bare Ir(111), O atom (bonded to 3 Ir of the surface) of reacted O3 (split into O2 (on Ir) and O (on Ir)), coverage 0.98 per nm² by r2SCAN+rVV10 (remark: other products may be lower) -> shortest O–Ir bond length to the surface 2.03 Å, d_max(O–Ir) to the surface 2.04 Å, height z (z = 0 at the top heavy atom of the adsorbate-free surface) 1.3 Å
clean (110) surface of IrO2, surface O atom (bonded to 3 Ir; 1.1 Å below the surface's top heavy atom; one of 12 alike) by r2SCAN+rVV10 (remark: the thin slab distorts) -> shortest O–Ir bond length 1.95 Å, largest bond length d(O–Ir) 2.00 Å